DFT results

crystal	symmetry	system	theory	remark	result
RuCp2 adsorbed on amorphous SiO2 with 4.1 Si-CH3 per nm²	-	coverage 0.69 per nm², intact	r2SCAN+rVV10	one small patch, and a learned potential made the glass	net Bader charge on the adsorbate 0.01 e; vacuum level shift on adsorption -0.02 eV
aqueous cleavage of the Si-O bond of SiF3-OSO2OH (a cluster model of SiO2 in sulfuric acid) by OH⁻	-	explicit solvation by 3 further H2O, 1 mol dm⁻³ etchant, by an associative mechanism	ωB97M-V/SMD//B3LYP-D4	this method missed its lab check	electronic energy of the reactant complex relative to the separated reactants -214.2 kJ/mol; electronic energy of the first intermediate relative to the separated reactants (adduct) -243.4 kJ/mol; electronic energy of the second transition state relative to the separated reactants (H transfer) -232.9 kJ/mol; electronic energy of the second intermediate relative to the separated reactants (adduct) -265.3 kJ/mol; electronic energy of the third transition state relative to the separated reactants (Si-O breaks) -241.7 kJ/mol; electronic energy of the product complex relative to the separated reactants -269.0 kJ/mol
amorphous Ga-Zn oxide (Ga:Zn = 5:1)	-	Ga atom (bonded to 4 O; 3.34 Å from the defect) at an O vacancy (charge +2; the missing O was bonded to 2 Ga and 2 Zn; nearest metals Ga at 2.2 Å, Ga at 2.4 Å, Zn at 2.5 Å, Zn at 2.7 Å and Ga at 3.0 Å)	LAK on r2SCAN geometries	such values missed their lab check; a learned potential made the glass; includes a lasting rearrangement of the glass	quadrupole coupling C_Q of ⁷¹Ga 15.3 MHz
InGaZnO4	P2/m	Al on Zn's site next to a vacancy of In, with its cations ordered, in its lowest form at each charge	HSE06	the supercell may bias an open shell's anisotropy; not checked against measurements	change in formation energy at a hydrostatic volume change of -1.5% (charge -1, Fermi level at the valence band top) -63 meV; change in formation energy at a hydrostatic volume change of +1.5% (charge -1, Fermi level at the valence band top) 48 meV; change in formation energy at -2% biaxial strain in the (001) plane (charge -1, Fermi level at the valence band top) -296 meV; change in formation energy at +2% biaxial strain in the (001) plane (charge -1, Fermi level at the valence band top) 60 meV; change in formation energy at -1% strain under uniaxial stress along [100] (charge -1, Fermi level at the valence band top) -59 meV; change in formation energy at +1% strain under uniaxial stress along [100] (charge -1, Fermi level at the valence band top) 45 meV
non-crystalline In-Zn oxide of metal composition In:Zn = 2:1	-	In atom (neighbours O at 2.09, 2.11, 2.13 and 2.58 Å; H at 1.88 Å; nearest metal In at 3.37 Å; 1.88 Å from the defect) at an O vacancy holding one H (charge +1; as H on metal; the missing O was bonded to 3 In; nearest metals In at 2.0 Å, In at 2.1 Å, In at 2.8 Å, In at 3.3 Å and In at 3.7 Å)	r2SCAN	not checked against measurements; a learned potential made the glass; without the cell's charged background, about 0.2 eV higher per unit of positive charge; with the core hole its sign may differ	initial-state In 1s binding-energy shift (relative to its element's mean in the defect-free film) 0.78 eV; initial-state In 1s binding-energy shift (relative to the same atom without the defect) 0.53 eV
aqueous conversion of [Al(C2H5O7P2)(H2O)4] (octahedral, singlet, ligand bound by 2 phosphoryl O, protonated at alcohol O and phosphoryl O) to [Al(C2H6O7P2)(OH)(H2O)4] (octahedral, singlet, ligand bound by 1 phosphoryl O, protonated at alcohol O and phosphoryl O ×2)	-	balanced by liquid water; ligand, in any protonation state: 1-hydroxyethane-1,1-diphosphonate	ωB97M-V/SMD//B3LYP-D4 with no outer waters	not checked against measurements	standard Gibbs energy change at 25 °C 19.2 kJ/mol
an extra Ir atom in amorphous Hf41Si11N48	-	relaxed from the largest voids, mean over sites	PBEsol on r2SCAN geometries	not checked against measurements; a learned potential made the glass	solution energy (against bulk Ir) -0.65 eV
amorphous InGaZnO_x (In/Ga/Zn molar ratio 1/1/4)	-	Ga atom (bonded to 4 O; 2.35 Å from the defect) at interstitial H (charge -1; as H on metal; nearest metals In at 1.8 Å, Ga at 2.4 Å, Zn at 2.6 Å, Zn at 2.7 Å and Ga at 3.3 Å)	LAK on r2SCAN geometries	such values missed their lab check; a learned potential made the glass; usually not the lowest form at this charge	quadrupole coupling C_Q of ⁷¹Ga -25.4 MHz
non-crystalline In-Ga oxide of metal composition In:Ga = 1:1	-	O atom (bonded to 1 In and 2 Ga; 3.10 Å from the defect) at an O vacancy holding one H (charge -1; as H on metal; the missing O was bonded to 3 In and 1 Ga; nearest metals In at 2.0 Å, Ga at 2.1 Å, In at 2.2 Å, In at 2.4 Å and Ga at 3.2 Å)	HSE06 on r2SCAN geometries	such values missed their lab check; a learned potential made the glass; it may ionize in a larger cell; metals trap two of the electrons, and in HSE06 such forms are almost never as stable as charge +1	quadrupole coupling C_Q of ¹⁷O 5.95 MHz
aqueous [Pt(SO4)(H2O)3]	-	square planar, singlet, ligand bound by 1 sulfuryl O; ligand, in any protonation state: sulfate	ωB97M-V/SMD//B3LYP-D4 with 12 explicit outer waters	-	total intrinsic atomic orbital charge on the outer waters 0.22 e
a-Ta2O5 with an OH site density of 4.7 sites/nm²	-	reaction O-H* + Ru(dmpd)2 → O-Ru(dmpd)* + Hdmpd (Ru(dmpd)2 = bis(2,4-dimethylpentadienyl)ruthenium), cell footprint 1.27 nm², gas pressure set to 10 Pa	transition-state theory on rev-vdW-DF2//r2SCAN+rVV10	this method missed its lab check on sticking probabilities; a higher saddle may lie on the way; an upper limit; one patch of a glass that a learned potential made; the slab has a lower form	log10 of the net rate per site in s⁻¹, ignoring competing reactions (150 °C) 2.5; log10 of the net rate per site in s⁻¹, ignoring competing reactions (250 °C) 3.1; log10 of the net rate per site in s⁻¹, ignoring competing reactions (350 °C) 3.2; log10 of the net rate per site in s⁻¹, ignoring competing reactions (450 °C) 2.8
single layer of Ga2Se3 adopting an α-In2Se3-type lattice	-	uniform polarization reversal at fixed lattice, starting with the fourfold metal below and sixfold above, s is the path length over all atoms	r2SCAN+rVV10	not checked against measurements	electrostatic potential step at s = 2.31 Å (vacuum above minus below) -0.13 V; electrostatic potential step at s = 2.58 Å (vacuum above minus below) 0.00 V
H2SO4-mediated Si–O bond scission in the SiO2 model cluster Si(OH)2F-OSi(OH)3 in water	-	3 more waters included explicitly, 1 mol dm⁻³ etchant with its components already associated, proceeds associatively	ωB97M-V/SMD//B3LYP-D4	this method missed its lab check; the change with temperature is unreliable	Gibbs energy barrier at 80 °C (largest rise from the reactants or any minimum reached first) 84.5 kJ/mol; log10 of the Eyring rate per bond in s⁻¹ (80 °C, 1 mol/L of preassociated etchant) 0.4; Gibbs energy barrier at 160 °C (largest rise from the reactants or any minimum reached first) 103.8 kJ/mol; log10 of the Eyring rate per bond in s⁻¹ (160 °C, 1 mol/L of preassociated etchant) 0.4
Cl adsorbed on clean cubic TaN(100), coverage 5.2 nm⁻²	-	surface area of 0.77 nm² per cell	rev-vdW-DF2//r2SCAN+rVV10	r2SCAN+rVV10's magnetism here may be an artefact; the starting surface has a lower form	work function 5.82 eV; change in work function from the unmodified surface 2.30 eV
rock-salt BeO	-	stress-free, space group Fm-3m, pseudocubic axes a ≤ b ≤ c	PBEsol	the same calculation in PBEsol on the r2SCAN+rVV10 structure missed its lab check; the rock-salt cell is probably only metastable	optical permittivity along a 3.71; optical permittivity along b 3.71; optical permittivity along c 3.71
Al2Pt	Fm-3m, #225	V_Al–C complex	PBEsol on rescaled r2SCAN geometries	not checked against measurements; a lower, broken-up form of the interstitial isn't counted	log10 of the vacancies per host atom needed to trap half of the C (100 °C) -18.0; log10 of the vacancies per host atom needed to trap half of the C (400 °C) -10.4; log10 of the vacancies per host atom needed to trap half of the C (800 °C) -6.9
tetragonal (P42/nmc) ZrO2 with Nd on 6.25% of the cation sites and compensating vacancies on 1.56% of the O sites	-	stress-free, one quasi-random Zr30Nd2O63 cell	r2SCAN	the same calculation in r2SCAN+rVV10 missed its lab check	energy relative to the polar Pca21 phase 4.4 meV per formula unit
bare W(110)	-	tricarbonyl(trimethylenemethane)ruthenium adsorbed, 1.13 nm² cell	rev-vdW-DF2//r2SCAN+rVV10	this method missed its lab check on desorption; the adsorbed molecule has a nearly broken bond	molecular adsorption energy (negative if bound) -5.33 eV
V_O point defect at the 180° DW on (100) in o-HfO2 (Pca2_1)	-	tetragonal order retained and polar layers in registry across the DW, defect charge +2, site (0.25, 0.25, 0.25) of the nonpolar reference cell, O site coordination 4, 1 defect/51 Å² of DW	r2SCAN on r2SCAN+rVV10 geometries	not checked against measurements; the fixed cell favours places midway through a step; uncorrected for its images' field, which can attract the wall	binding energy to the wall (positive if they attract) 0.287 eV
β-Si3N4(0001) with NH2 and NH coverages of 6.0 and 6.0 nm⁻²	-	band of the antisymmetric N-C stretch of CH3 bonded to N (mixed with the skeletal bend at Si bonded to two C and two N; rock of CH3 bonded to N; one mode per cell) at the reacting site after the step N-H* + SiMe3(NMe2) → N-SiMe2(NMe2)* + CH4, in-plane cell area of 1.5 nm²	PBEsol	not checked against measurements; the product may have lower forms	infrared intensity (per cell, field normal to the surface) 3.4 km/mol
gaseous AlMe2(NEtMe)⁺	-	doublet, cation of: (ethylmethylamido)dimethylaluminium	ωB97X-D3(BJ)	-	Al-C distance (center to ligand) 1.923 Å; Al-N distance 1.947 Å; C-Al-C angle 138 degrees; C-Al-N angle 111 degrees
amorphous Ga-Zn oxide (Ga:Zn = 1:2)	-	Zn atom (bonded to 4 O; 3.54 Å from the defect) at an O vacancy (charge +2; the missing O was bonded to 2 Ga and 2 Zn; nearest metals Ga at 2.1 Å, Zn at 2.4 Å, Zn at 2.8 Å, Ga at 3.0 Å and Zn at 3.4 Å)	LAK on r2SCAN geometries	such values missed their lab check; a learned potential made the glass; includes a lasting rearrangement of the glass	quadrupole coupling C_Q of ⁶⁷Zn 28.9 MHz
surface reaction Al(CH3)2Cl(ads) + CoCl2(ads) → Al(CH3)2Cl2(ads) + CoCl(ads) on Al/Co-terminated CoAl(110)	-	-	harmonic transition-state theory on RPBE//rev-vdW-DF2	a bond is so stretched that an adsorbate may be little more than its pieces; a pose with a barely broken bond is lower; the program warned about an electronic state; close to its periodic image, so may depend on the cell's size; only an estimate, as no saddle converged	log10 of the backward rate constant in s⁻¹ (300 °C, per site at unit coverages) 3.5
isolated Mo adatom on Ru(0001) under 3% biaxial tensile strain	-	-	PBEsol	not checked against measurements	hopping diffusion barrier in the easiest direction 0.536 eV
a Si dangling bond (backed by three C) near the interface of nitrided SiO2 on the polar faces of 4H-SiC	-	0.7 Å into the 4H-SiC from interface 1, the Si face, (0001), of 4H-SiC against nitrided SiO2, total charge 0, reaction: Si-H → bare Si + H in a nearby bond	r2SCAN	one path at one site in one model; the bonds that change differ from those named; only H's modes are counted, with one too many at the saddle; the same calculation in HSE06 missed its lab check	zero-point correction to the forward barrier (with hydrogen) 0.036 eV; zero-point correction to the forward barrier (with deuterium) 0.026 eV; zero-point correction to the reverse barrier (with hydrogen) -0.005 eV; zero-point correction to the reverse barrier (with deuterium) -0.004 eV; zero-point correction to the reaction energy (with hydrogen) 0.042 eV; zero-point correction to the reaction energy (with deuterium) 0.030 eV
gas-phase negative-ion formation process SeCl + e⁻ → Cl + Se⁻	-	-	CCSD(T)//ωB97X-D3(BJ)	not checked against measurements	thermochemical threshold energy at 0 K 0.65 eV
a-Al2O3-coated a-In3GaZn2O8	-	In atom (bonded to 6 O at 2.14 to 2.24 Å; 2.8 Å into the amorphous In3GaZn2O8 from the interface) in a stack	r2SCAN ΔSCF on HSE06 geometries	atoms' shifts narrowly missed their lab check; one small model of the interface	core-level In 3d binding-energy shift (relative to the mean line inside the amorphous In3GaZn2O8) -0.17 eV
elementary step CCNH2* + * → CNH2* + C* on Co(0001)	-	-	harmonic transition-state theory on rev-vdW-DF2	this method missed its lab check on barriers	log10 of the forward rate constant in s⁻¹ (200 °C) 2.9; log10 of the forward rate constant in s⁻¹ (300 °C) 4.6; log10 of the forward rate constant in s⁻¹ (400 °C) 5.7; log10 of the backward rate constant in s⁻¹ (300 °C, per site at unit coverages) 5.3
isolated Mo adatom on 2 ML of pseudomorphic Zn on Cu(111)	-	-	transition-state theory on PBEsol with r2SCAN+rVV10's prefactor	not checked against measurements; the adatom is metastable, as it's lower once it enters or rearranges the surface; functionals disagree on its spin; the added element's arrangement is assumed	rate per path of hopping in the easiest direction (25 °C) 320 s⁻¹; rate per path of hopping in the easiest direction (100 °C) 40000 s⁻¹; rate per path of hopping in the easiest direction (250 °C) 1e+07 s⁻¹; rate per path of hopping in the easiest direction (400 °C) 2.1e+08 s⁻¹
amorphous Al2O3 with 7.2 OH per nm²	-	reaction [C4H7O2]* + Mo(CO)6 → [C4H7O2]Mo(CO)5* + CO at a full inhibitor layer of butanoic acid (bound by nPrCOOH + OH* → C4H7O2* + H2O; 4.5 per nm²), 1.11 nm² cell	rev-vdW-DF2//r2SCAN+rVV10	not checked against measurements; one patch of a glass that a learned potential made; the slab has a lower form	transition-state energy (relative to the separated reactants) 1.20 eV; activation barrier (from the adsorbed state) 1.61 eV; reaction energy (from the separated reactants to the adsorbed products) 0.92 eV; reaction energy (from the separated reactants to the separated products) 0.99 eV
elementary step Al(CH3)2* + TiF4* → Al(CH3)2F* + TiF3* on the Al-terminated (110) surface of γ-TiAl	-	-	optB88-vdW//rev-vdW-DF2	the same calculation in rev-vdW-DF2 missed its lab check	activation barrier from the separately adsorbed reactants 0.45 eV
Al2Cu	I4/mcm, #140	Pd solute, chemical potentials bounded by the elemental phases or spontaneous vacancy formation, competing compounds not considered	PBEsol on r2SCAN geometries	the same calculation in r2SCAN missed its lab check	equilibrium activation energy of diffusion by Al vacancies, from its most stable site (Cu-rich) 2.30 eV; equilibrium activation energy of diffusion by Al vacancies, from its most stable site (Al-rich) 3.34 eV